Simulation summary

Crystal	Space group	Case	Theory	Remark	Result	measured
NiZn0.476Sc0.524Sb	F-43m	random alloy	r2SCAN meta-GGA	-	average nickel–zinc nearest-neighbour (NN) separation 2.58 Å; average nickel–scandium nearest-neighbour (NN) separation 2.63 Å	-
palladosilicide (Pd2Si)	-	single antimony impurity atom	r2SCAN meta-GGA	it replaces Si; with a chemical potential of -1.28 eV for the replaced atom	dissolution energy from the elemental solute -0.56 eV	-
Sb2AsS2	C2/m	(10-1) surface, ending in S over Sb and As, from the bulk band edges	r2SCAN+rVV10	-	CBM depth below vacuum 4.66 eV	-
SrAl2Br8	P2/c	-	r2SCAN+rVV10	-	E_exf per unit area 8.8 meV Å⁻²; exfoliation energy per atom 40 meV/atom; exfoliation energy relative to a lower-energy bulk stacking 9.0 meV Å⁻²; monolayer IP 7.53 eV; χ (monolayer) 2.52 eV	-
wurtzite GaN	P63mc	Zn on Ga's site next to a vacancy of Ga	HSE06 hybrid DFT	Zn_Ga–v_Ga(0) can rearrange into a lower defect; the host may rearrange around Zn_Ga–v_Ga(0); Zn_Ga–v_Ga can rearrange into a lower defect	total magnetization for charge state q = 0 0 μB	-
4H-SiC	P6_3mc	nearest-neighbor P_C–V_Si pair	r2SCAN meta-GGA	P_C–v_Si can rearrange into a lower defect; v_Si(-4) may not be converged; v_Si can rearrange into a lower defect	binding energy of the complex (positive if bound) for (P_C-V_Si)[-3] from P_C[+1] + V_Si[-4] 3.86 eV	-
CaSc2O4	Fd-3m	V_O defect	r2SCAN with HSE06 band edges	further charges may be stable	emission FWHM at room temperature for hole capture in charge state +1 0.60 eV	-
Y2MoCrSi2C (20-1) surface	Cm	top layer Cr, then Si	r2SCAN meta-GGA	-	vacuum work function 4.30 eV	-
Heusler Fe2TiSn	Fm-3m	(100) surface, ending in 2 Fe over TiSn and, on the other side, ending in TiSn over 2 Fe	r2SCAN meta-GGA	-	mean surface energy γ 1.84 J/m²; mean tensile surface stress averaged over in-plane directions 3.0 N/m	-
SrMgAu (101) surface	Pnma	top layer SrAu, then Sr	r2SCAN meta-GGA	-	outward displacement of the outermost Au atoms relative to the slab centre -0.36 Å; outward displacement of the outermost Sr atoms relative to the slab centre 0.05 Å	-
Ni20AlB14	Fm-3m	(111) surface, ending in B over 3 Ni	r2SCAN meta-GGA	-	mean in-plane tensile surface stress 3.4 N/m	-
Zn2InTaN4 (120) surface	Pmn2_1	top layer ZnN, then In, N and ZnN, from the bulk band edges	HSE06 hybrid DFT	-	CBM depth below vacuum 3.05 eV	-
(ZnxMg1−x)2PN3 (x = 0.1)	Cmc2_1	configurationally random alloy	HSE06 hybrid DFT	-	separation between the VBM and the conduction-band edge close to wave vector (1, 0.27, 0.29) 5.38 eV	-
HfFeP (100) surface	Pnma	top layer half a layer of Hf, then Hf	r2SCAN meta-GGA	-	vacuum work function 3.68 eV	-
AgRhF6 (10-1) surface	P-1	top layer F, then 2 F	r2SCAN meta-GGA	-	vacuum work function 7.98 eV	-
HgZn3Se4	Pmn2_1	V_Hg defect, in the growth limit that most favours this defect	r2SCAN+rVV10 with HSE06 band edges	further charges may be stable	midgap formation energy 1.22 eV	-
ScVO4	Cmcm	Mo_V defect	DD-RSH-CAM	further charges may be stable	E(+1/0) - E_VBM 4.82 eV; E_CBM - E(+1/0) 1.43 eV	-
La5Pt2O12 (100) surface	C2/m	top layer 2 La, then 2 O	r2SCAN meta-GGA	-	specific surface energy 1.33 J/m²	-
Cu2MgSiTe3S	Cm	P_Si defect, in the growth limit that most favours this defect	r2SCAN+rVV10 with HSE06 band edges	-	E_f(q = +1, EF = E_VBM) 1.35 eV; E_f(q = 0, EF = E_VBM) 2.14 eV; E_f(q = -1, EF = E_VBM) 3.23 eV	-
Ca7CuPt2O12	C2	pair of Ca_Cu and Cu_Ca antisite defects, charge: 0	r2SCAN meta-GGA	-	close anti-site pair energy -0.09 eV	-
BiCuS2	Pnma	-	r2SCAN+rVV10	-	E_above_hull 0.0 meV/atom; crystal binding energy relative to isolated atoms 3.58 eV per atom; density 6.48 g/cc; formation energy with SOC -0.313 eV per atom	density = 6.38 g/cm³ (emplectite, 298 K), formation enthalpy = -138.2 kJ/mol (298 K, EMF)
Sr4RhO6 (10-11) surface	R-3c	top layer Sr, then 2 O, from the bulk band edges	r2SCAN meta-GGA	-	CBM depth below vacuum 3.08 eV	-
β-Ga2O3	C2/m	nearest-neighbor C_O–Mg_Ga pair	HSE06 hybrid DFT	-	binding energy of the complex (positive if bound) for (C_O-Mg_Ga)[+2] from C_O[+3] + Mg_Ga[-1] 1.13 eV; binding energy of the complex (positive if bound) for (C_O-Mg_Ga)[0] from C_O[+1] + Mg_Ga[-1] 0.40 eV; binding energy of the complex (positive if bound) for (C_O-Mg_Ga)[-1] from C_O[0] + Mg_Ga[-1] -1.06 eV; binding energy of the complex (positive if bound) for (C_O-Mg_Ga)[-2] from C_O[-1] + Mg_Ga[-1] -1.19 eV	-
Ti3GeO8	C222	Cl_O defect, 8l site at (0.25, 0.46, 0.75)	r2SCAN with HSE06 band edges	further charges may be stable	E(+1/0) - E_VBM 3.67 eV; E_CBM - E(+1/0) 0.29 eV	-